Computed values

crystal & system & functional & remark & result \\
\hline
layered hexagonal BeO with buckling suppressed by constraint & variable-cell relaxation to zero stress & r2SCAN+rVV10 & - & mean atomic charge of Be from Bader analysis 1.76 e; mean atomic charge of O from Bader analysis -1.76 e \\
monoclinic HfO2, space group P21/c, doped with beryllium (3.12% of cation sites) and containing 1.56% compensating oxygen vacancies & -2% biaxial strain relative to the polar phase's (111) plane, lowest-energy orientation for this phase, one Hf31BeO63 SQS cell & r2SCAN+rVV10 & the monoclinic phase is strongly distorted & mean atomic charge of Be from Bader analysis 1.76 e; mean atomic charge of Hf from Bader analysis 2.72 e; mean atomic charge of O from Bader analysis -1.37 e \\